Simulation summary

compound	space group	method	result
K3Pb2PaS6	C2/m	r2SCAN+rVV10	rms displacement at 298 K (K, a) 0.145 Å; rms displacement at 298 K (K, b) 0.136 Å; rms displacement at 298 K (K, c) 0.133 Å; rms displacement at 298 K (Pb, a) 0.118 Å; rms displacement at 298 K (Pb, b) 0.117 Å; rms displacement at 298 K (Pb, c) 0.119 Å
Fe2TaTe3	P21/m	r2SCAN+rVV10	rms displacement at 298 K (Fe, a) 0.099 Å; rms displacement at 298 K (Fe, b) 0.097 Å; rms displacement at 298 K (Fe, c) 0.094 Å; rms displacement at 298 K (Ta, a) 0.091 Å; rms displacement at 298 K (Ta, b) 0.102 Å; rms displacement at 298 K (Ta, c) 0.085 Å
Rb2Al2Sb2O7	P-3m1	r2SCAN	rms displacement at 298 K (O, c) 0.130 Å; rms displacement at 298 K (O, perpendicular to c) 0.115 Å
Cd4SeS3	Pmn21	r2SCAN+rVV10	rms displacement at 298 K (S, a) 0.122 Å; rms displacement at 298 K (S, b) 0.123 Å; rms displacement at 298 K (S, c) 0.127 Å